formula	symmetry	case	theory	result
PbIn2GeTe2	Cm, monoclinic	+3% biaxial strain in the (001) plane	vdW-DF3-opt2	elastic strain energy 10.35 meV atom⁻¹; ⟨σ∥⟩ (tension positive) 1.667 GPa
HgZnSeTe	P3m1, trigonal	-1.5% biaxial strain in the (001) plane	DFT (PBEsol)	average volume per atom 28 Å³/atom
Au4Rb2K4BrCl	I-4m2, tetragonal	-	r2SCAN meta-GGA	conduction-band effective mass 0.35 m_0
H4PbNCl3	R3, rhombohedral	+3.38% shear strain between [1-100] and [0001]	DFT (PBEsol)	static dielectric constant κ 16